Simulation summary

Q: What does r2SCAN give for Cu2Pt2Ta (C2/m, #12)?
A: The ωp is 4.00 eV, the root-mean-square Fermi velocity is 6.02 ×10⁵ m/s, the product of resistivity and mean free path is 19.9 ×10⁻¹⁶ Ω m², the minimum plasma energy ħω_p is 2.38 eV, the ωp,max is 4.67 eV and the best-axis ρλ is 15.1 ×10⁻¹⁶ Ω m².

Q: What does r2SCAN+rVV10 shifted to the HSE06 gap give for C5H22B11NSn (P-1, #2)?
A: The refractive index extrapolated to infinite wavelength is 1.83, the clamped-ion dielectric permittivity ε(∞) is 3.33, the index of refraction at 589 nm is 1.86, the zero-frequency electronic birefringence Δn(0) is 0.124, the Δn at 589 nm is 0.142 and the Abbe number Vd is 32.

Task: estimate the r2SCAN result for Pd2ZrHf (Amm2, #38).
Answer: real part of the dielectric function at 633 nm -3.1 and ε″(633 nm) 18

Task: estimate the r2SCAN+rVV10 result for C7H9LiO9S (P-1, #2).
Answer: average atomic basin volume of lithium from Bader analysis 3.1 Å3, average atomic basin volume of hydrogen from Bader analysis 2.7 Å3, average atomic basin volume of carbon from Bader analysis 8.2 Å3, average atomic basin volume of oxygen from Bader analysis 17.6 Å3 and average atomic basin volume of sulfur from Bader analysis 5.1 Å3

Task: estimate the r2SCAN+rVV10 result for Pu2RbSbS8 (Cm, #8).
Answer: electron DOS mass mde 11 m₀, effective conduction band density of states (300 K) 8.8e+20 cm^-3, energy difference from the first conduction band to the next with the same spin 0.03 eV, exchange splitting between the conduction band minima of the two spin channels 1.24 eV, effective mass of holes 1.4 m₀ and mdh* 1.5 m₀

Q: What does r2SCAN give for Ru4CaGe6 (I-42m, #121)?
A: The ratio of absorption cross-section to particle volume for a small sphere suspended in water at wavelengths of 400 to 700 nm is 8.9 μm²/μm³ and the ratio of absorption cross-section to particle volume for a small sphere suspended in water at wavelengths of 700 to 1350 nm is 5.0 μm²/μm³.

Q: What does r2SCAN+rVV10 give for C12H15N5O3 (P-1, #2)?
A: The formation energy per atom is -0.25 eV atom⁻¹.

Q: What does r2SCAN+U give for MoGa2ScO6 (C2/c, #15)?
A: The energy separation to the next valence band of the same spin is 0.36 eV.

Task: estimate the r2SCAN+rVV10 result for C6H4BClFIO2 (P-1, #2).
Answer: mean Bader charge on fluorine atoms -0.69 e

Task: estimate the r2SCAN result for Cu5Ni6Ta (P2/m, #10).
Answer: average atomic basin volume of tantalum from Bader analysis 12.5 Å3, average atomic basin volume of nickel from Bader analysis 11.5 Å3 and average atomic basin volume of copper from Bader analysis 11.1 Å3

Q: What does r2SCAN give for Ni2La (P6/mmm, #191)?
A: The ωp is 3.00 eV, the root-mean-square Fermi velocity is 4.04 ×10⁵ m/s, the product of resistivity and mean free path is 23.9 ×10⁻¹⁶ Ω m², the minimum plasma energy ħω_p is 2.99 eV, the ωp,max is 3.00 eV and the best-axis ρλ is 22.9 ×10⁻¹⁶ Ω m².

Q: What does HSE06 give for ZrK2RbF7 (Cm, #8)?
A: The calculated Eg (direct) is 8.46 eV and the calculated band gap including spin-orbit coupling is 8.43 eV.